{"formula": "ordered AlSb₀.₇₅As₀.₂₅", "sg": "P4̄3m", "case": "Nb atom occupying an Al lattice site (Nb_Al), atomically ordered alloy", "xc": "r2SCAN+rVV10", "remark": "the spin is unsure", "number of unpaired electrons (q = +1)": 1, "number of unpaired electrons (q = 0)": 2, "on-site magnetic moment of Nb in the +1 charge state, integrated over the PAW sphere [Bohr magnetons]": 0.82, "on-site magnetic moment of Nb in the 0 charge state, integrated over the PAW sphere [Bohr magnetons]": 1.42}